Calculated properties

[AM05] triclinic RbLiSnBr5Cl (P1, No. 1): E_mix (ref. RbLiSnCl6 and RbLiSnBr6, both P312) = -0.672 meV per atom